Calculated properties

LDA run on Bi3S2Sb3SeTe6 [No. 8] finished: alloy formation enthalpy from the R3m parent compounds BiSbSeTe2 and BiSbSTe2 = 3.246 meV per atom
PBE+D3(BJ) run on Bi3Sb3Se2STe6 [Cm] finished: alloy formation enthalpy from the R3m parent compounds BiSbSeTe2 and BiSbSTe2 = 2.585 meV per atom